Simulation summary

PBEsol + spin-orbit coupling + Landauer transport run on symmetric tilt boundary on the (10-16) plane of hcp hafnium, rotation axis [1-210] (remark: the same calculation in r2SCAN missed its lab check) finished: area-normalized resistance = 3.28 fΩ m², electron reflection coefficient R (mean) = 65.5 %, Landauer conductance per unit area = 0.1995 ×10¹⁵ S/m²